{"formula": "YScIn2N4", "sg": "C2/m, #12", "case": "Hf_Sc, 1 in 4", "xc": "MS0", "remark": "doubtful: it includes the strain energy of another functional's geometry", "substitution energy [eV]": 0.7}
{"formula": "P2Se", "sg": "P21/m, #11", "case": "I_Se, 1 in 8", "xc": "BEEF-vdW", "substitution energy [eV]": 0.7}
{"formula": "BaLaPd2Sb2", "sg": "P-3m1, #164", "case": "Pb_Sb, 1 in 8", "xc": "PET-OMat-S (machine-learned potential)", "substitution energy [eV]": 1.3}
{"formula": "SbTe5", "sg": "P2/m, #10", "case": "In_Sb, 1 in 4", "xc": "DFT-LDA", "remark": "doubtful: it includes the strain energy of another functional's geometry", "substitution energy [eV]": -0.5}
{"formula": "Zr2MoSi2", "sg": "P4/mbm, #127", "case": "In_Si, 1 in 12", "xc": "MS-B86bl", "remark": "doubtful: it includes the strain energy of another functional's geometry", "substitution energy [eV]": 2.3}
{"formula": "Au7AgIn6Sn2", "sg": "Pmm2, #25", "case": "Ga_Sn (next to 2 Ag and 5 Au), 1 in 4", "xc": "SevenNet-l3i5 (machine-learned potential)", "substitution energy [eV]": -0.1}
{"formula": "TiNbCo6", "sg": "P-6m2, #187", "case": "W_Nb, 1 in 6", "xc": "optPBE-vdW", "remark": "doubtful: it includes the strain energy of another functional's geometry", "substitution energy [eV]": 0.2}
{"formula": "MgB4 (magnesium tetraboride)", "sg": "Pnma, #62", "case": "Cu_Mg, 1 in 8", "xc": "HSE", "remark": "doubtful: it includes the strain energy of another functional's geometry", "substitution energy [eV]": 1.9}
{"formula": "TaNb5As2P4", "sg": "P1", "case": "Zr substituting for Ta, 1 in 4", "xc": "PET-MAD-S 1.6 (machine-learned potential)", "substitution energy [eV]": -0.9}
{"formula": "Sn3Pt2S8Se2", "sg": "P3m1, #156", "case": "As_S (site 5 of 8), 1 in 24", "xc": "r²SCAN+D3(BJ)", "substitution energy [eV]": 0.9}
{"formula": "Nb2C (niobium subcarbide)", "sg": "P-3m1, #164", "case": "Sb_Nb, 1 in 18", "xc": "r²SCAN+SOC", "remark": "doubtful: it includes the strain energy of another functional's geometry", "substitution energy [eV]": 3.1}
{"formula": "Sr4PSe2", "sg": "P21/m", "case": "C substituting for P, 1 in 4", "xc": "HSE", "substitution energy [eV]": 4.6}
{"formula": "Hf3SnS8", "sg": "P2/m", "case": "Nb substituting for Hf (site 1 of 2), 1 in 6", "xc": "r²SCAN+D3(BJ)", "remark": "doubtful", "substitution energy [eV]": 2.3}
{"formula": "TaS2", "sg": "R-3m", "case": "Sn substituting for Ta, 1 in 8", "xc": "PET-OMat-S (machine-learned potential)", "remark": "doubtful: it includes the strain energy of another functional's geometry", "substitution energy [eV]": 3.0}
{"formula": "NiAl7", "sg": "Fm-3m, #225", "case": "Co_Ni, 1 in 4", "xc": "r²SCAN", "substitution energy [eV]": 0.5}
{"formula": "MgPb7Se8", "sg": "P-1, #2", "case": "Sn_Pb (site 3 of 4), 1 in 14", "xc": "r²SCAN+rVV10", "remark": "doubtful: it includes the strain energy of another functional's geometry", "substitution energy [eV]": 0.5}
{"formula": "LaYGaAl", "sg": "F-43m", "case": "Zn substituting for Al, 1 in 16", "xc": "MACE-MPA-0 (machine-learned potential)", "substitution energy [eV]": 0.0}
{"formula": "Mg3Pt12Ag", "sg": "P4/mmm, #123", "case": "In_Mg (site 1 of 2), 1 in 6", "xc": "GGA-PBEsol", "substitution energy [eV]": 0.8}
{"formula": "Zn3V2O8 (trizinc divanadate)", "sg": "Cmce, #64", "case": "Hf_V, 1 in 4", "xc": "r²SCAN", "remark": "doubtful", "substitution energy [eV]": 0.2}
{"formula": "hexagonal pentatitanium trisilicide", "case": "Bi_Ti (8-fold site), 1 in 30", "xc": "optPBE-vdW", "remark": "doubtful: it includes the strain energy of another functional's geometry", "substitution energy [eV]": 4.6}
{"formula": "RbK2Bi", "sg": "P-6m2, #187", "case": "Sr_K (next to 3 Bi and 6 K), 1 in 12", "xc": "r²SCAN", "substitution energy [eV]": -0.2}
{"formula": "SrNb5O8", "sg": "P4/m, #83", "case": "Zr_Nb (4-fold site), 1 in 10", "xc": "PET-MAD-S 1.6 (machine-learned potential)", "substitution energy [eV]": -0.1}
{"formula": "La2IrAu3Ga4", "sg": "C222, #21", "case": "Cu_Au (5-fold site), 1 in 9", "xc": "GGA-PBEsol", "substitution energy [eV]": 0.6}
{"formula": "Nb3Te", "sg": "Pm-3n", "case": "S substituting for Te, 1 in 16", "xc": "GGA-PBEsol", "substitution energy [eV]": 0.3}
{"formula": "ordered Mg0.5Zn0.5Se", "sg": "I-42d, #122", "case": "Ag_Mg, 1 in 8", "xc": "r²SCAN", "substitution energy [eV]": 3.4}
{"formula": "NiCu2Al2", "sg": "R3m, #160", "case": "Sn_Al (next to 6 Al and 6 Cu), 1 in 14", "xc": "DFT-LDA", "remark": "doubtful: it includes the strain energy of another functional's geometry", "substitution energy [eV]": 1.4}
{"formula": "YPd5Al2", "sg": "Fmmm, #69", "case": "Ni_Al, 1 in 8", "xc": "N12", "remark": "doubtful: it includes the strain energy of another functional's geometry", "substitution energy [eV]": 1.9}
{"formula": "Ba2SrO3", "sg": "Fddd, #70", "case": "S_O (site 1 of 2), 1 in 12", "xc": "DFT-LDA", "remark": "doubtful: it includes the strain energy of another functional's geometry", "substitution energy [eV]": 2.1}
{"formula": "Ti3Ni2Si4", "sg": "C2/m", "case": "Ag substituting for Ni, 1 in 8", "xc": "DFT-LDA", "remark": "doubtful: it includes the strain energy of another functional's geometry", "substitution energy [eV]": 2.3}
{"formula": "Ti4MoBi", "sg": "C2/m, #12", "case": "Sb_Bi, 1 in 6", "xc": "r²SCAN+rVV10+SOC", "remark": "doubtful: it includes the strain energy of another functional's geometry", "substitution energy [eV]": -1.1}
{"formula": "La2Rh5B4", "sg": "Fmmm, #69", "case": "Au_Rh (site 1 of 3), 1 in 15", "xc": "r²SCAN", "substitution energy [eV]": 2.0}
{"formula": "Rh2Pt", "sg": "P-3m1, #164", "case": "Ag_Pt, 1 in 9", "xc": "MACE-MPA-0 (machine-learned potential)", "substitution energy [eV]": 0.7}